{"compound": "tetragonal intermetallic GaPbBi", "space_group": "I4mm, #107", "method": "r2SCAN+rVV10", "mass density [g/cm3]": 10.06, "energy above the convex hull of competing phases [meV/atom]": 134, "E_coh [eV/atom]": 2.76, "D(E_F) [per eV per atom]": 0.44}
{"compound": "orthorhombic intermetallic Rh13Pt3", "space_group": "Amm2, #38", "method": "PBEsol", "mass density [g/cm3]": 14.48, "energy above the convex hull of competing phases [meV/atom]": 2, "D(E_F) [per eV per atom]": 1.34}
{"compound": "tetragonal Zr4Si3Sb5", "space_group": "P-4m2, #115", "method": "r2SCAN", "mass density [g/cm3]": 6.87, "energy above the convex hull of competing phases [meV/atom]": 27, "E_coh [eV/atom]": 4.75, "D(E_F) [per eV per atom]": 0.29}
{"compound": "Zr2AsTe", "space_group": "R3m", "method": "r2SCAN", "mass density [g/cm3]": 7.08, "energy above the convex hull of competing phases [meV/atom]": 69, "E_coh [eV/atom]": 5.25, "D(E_F) [per eV per atom]": 0.58}
{"compound": "tetragonal thallium indium selenide Tl3In5Se8", "space_group": "P422, #89", "method": "r2SCAN+rVV10", "mass density [g/cm3]": 6.81, "energy above the convex hull of competing phases [meV/atom]": 25, "E_coh [eV/atom]": 3.26}
{"compound": "Sc3InS6", "space_group": "R3", "method": "r2SCAN", "mass density [g/cm3]": 3.42, "energy above the convex hull of competing phases [meV/atom]": 45, "E_coh [eV/atom]": 5.02}
{"compound": "hexagonal thorium platinum silicide ThPtSi", "space_group": "P-6m2, #187", "method": "r2SCAN", "mass density [g/cm3]": 11.84, "energy above the convex hull of competing phases [meV/atom]": 19, "E_coh [eV/atom]": 6.66, "D(E_F) [per eV per atom]": 0.61}
{"compound": "rhombohedral potassium lead beryllium fluoride K2PbBe2F8", "space_group": "R-3m, #166", "method": "r2SCAN+rVV10", "mass density [g/cm3]": 4.49, "energy above the convex hull of competing phases [meV/atom]": -13, "E_coh [eV/atom]": 4.78, "experiment": "density 4.29 g/cm³ (palmierite type, X-ray diffraction)"}
{"compound": "NaZr2AsTe2", "space_group": "R-3m", "method": "r2SCAN", "mass density [g/cm3]": 5.87, "energy above the convex hull of competing phases [meV/atom]": -44, "E_coh [eV/atom]": 4.55, "D(E_F) [per eV per atom]": 0.31}
{"compound": "tetragonal intermetallic Ti4ZnIn3", "space_group": "P4/mmm, #123", "method": "PBEsol", "mass density [g/cm3]": 7.12, "energy above the convex hull of competing phases [meV/atom]": 7, "D(E_F) [per eV per atom]": 0.95}
{"compound": "monoclinic ordered CuGaSe0.5S1.5", "space_group": "C2, #5", "method": "r2SCAN", "mass density [g/cm3]": 4.74, "energy above the convex hull of competing phases [meV/atom]": 5, "E_coh [eV/atom]": 3.78}
{"compound": "trigonal hafnium indium nitride Hf6In2N", "space_group": "P-3m1, #164", "method": "r2SCAN", "mass density [g/cm3]": 12.47, "energy above the convex hull of competing phases [meV/atom]": 38, "E_coh [eV/atom]": 5.94, "D(E_F) [per eV per atom]": 0.63}